DFT results

| Formula | Theory | Remark | Thermochemical threshold energy at 0 K [eV] |
|---|---|---|---|
| gas-phase dissociative electron attachment e⁻ + TeMe(SH) → Te(SH)⁻ + CH3 | r2SCAN-D4//ωB97X-D3(BJ) | not checked against measurements | 0.04 |